Within r2SCAN, Sb substituting for Si at the (011) twin boundary in C54 TiSi2 (substituting for Si 1.1 Å from the boundary plane, one solute atom per 1.13 nm², with a the shortest axis and c the longest) (remark: not checked against measurements) is found to have an energy of the segregated solute minus that of the solute on a substitutional site in bulk TiSi2 of 0.34 eV.
Within RPBE, As substituting for Si at the coincidence interface of C54 TiSi2(001) with Ta-terminated WC-type TaN(0001) (one solute atom per 1.38 nm², matched at 7:19 surface cells, rotated by 4.2°, TaN strained by -1.2% and -1.8%, with a the shortest axis and c the longest) (remark: not checked against measurements; an idealized interface, with no sites tried inside the TaN) is found to have an E_seg at the most stable segregation site, relative to a substitutional site in bulk TiSi2 (negative if bound) of -0.36 eV.
S substituting for Si at the metastable form of the coincidence interface of C54 TiSi2(001) with N-terminated TiN(111) (substituting on the most open Si site, one solute atom per 1.38 nm², matched at 7:19 surface cells, rotated by 4.2°, TiN strained by -3.1% and -3.6%, with a the shortest axis and c the longest) was studied in r2SCAN (remark: not checked against measurements; an idealized interface, with no sites tried inside the TiN; the clean interface may be only metastable), where its energy of the segregated solute minus that of the solute on a substitutional site in bulk TiSi2 equals -0.46 eV.
Within r2SCAN, P replacing Ti at the coherent interface between C54-TiSi2(001) and O-terminated α-quartz SiO2(0001) (substituting on the most compressed Ti site, one solute atom per 0.59 nm², matched at 1:1 surface cells, rotated by 0.1°, SiO2 strained by -2.9% and -3.4%, with a the shortest axis and c the longest) (remark: not checked against measurements; an idealized interface, with no sites tried inside the SiO2; the solute relaxes over 1 Å off that site) is found to have an energy of the segregated solute minus that of the solute on a substitutional site in bulk TiSi2 of -2.34 eV.
Cl substituting for Si at the coincidence interface of C54 TiSi2(001) with two sheets of graphene (substituting on the most open Si site, one solute atom per 0.59 nm², matched at 1:4 surface cells, rotated by 0.1°, graphene strained by -2.8% and -3.4%, with a the shortest axis and c the longest) was studied in r2SCAN+rVV10 (remark: not checked against measurements; an idealized interface, with no sites tried inside the graphene), where its energy of the segregated solute minus that of the solute on a substitutional site in bulk TiSi2 equals -2.64 eV.
Within PBEsol, Cl substituting for Si at the metastable form of the coincidence interface of C54 TiSi2(001) with N-terminated wurtzite AlN(000-1) (one solute atom per 0.79 nm², matched at 4:9 surface cells, rotated by 0.1°, AlN strained by 2.5% and 1.9%, with a the shortest axis and c the longest) (remark: not checked against measurements; an idealized interface, with no sites tried inside the AlN; the clean interface may be only metastable; the solute relaxes over 1 Å off that site) is found to have an E_seg at the most stable segregation site, relative to a substitutional site in bulk TiSi2 (negative if bound) of -1.61 eV.
As substituting for Si at the coincidence interface of C54 TiSi2(001) with bcc Ta(110) (interfacial solute concentration 1 atom per 1.18 nm², surface meshes matched 6:15, azimuthal rotation 10.7°, epitaxial strains in Ta of 1.6% and 0.2%, Miller indices for a < b < c) was studied in r2SCAN (remark: not checked against measurements; an idealized interface, with no sites tried inside the Ta), where its E_seg at the most stable segregation site, relative to a substitutional site in bulk TiSi2 (negative if bound) equals -0.36 eV.
Within r2SCAN, Al substituting for Ti at the coincidence interface of C54 TiSi2(001) with Si-terminated 3C-SiC(111) (substituting for Ti 1.2 Å from the interface plane, one solute atom per 0.59 nm², matched at 3:7 surface cells, rotated by 10.7°, SiC strained by 1.6% and 1%, with a the shortest axis and c the longest) (remark: not checked against measurements; an idealized interface, with no sites tried inside the SiC) is found to have an energy of the segregated solute minus that of the solute on a substitutional site in bulk TiSi2 of -1.27 eV.
Within PBEsol, Si substituting for Ti at the coincidence interface of C54 TiSi2(001) with Ru(0001) (one antisite atom per 0.79 nm², matched at 1:3 surface cells, rotated by 29.9°, Ru strained by 2% and 1.4%, with a the shortest axis and c the longest) (remark: not checked against measurements; an idealized interface, with no sites tried inside the Ru) is found to have an E_seg at the most stable segregation site, relative to a substitutional site in bulk TiSi2 (negative if bound) of -2.47 eV.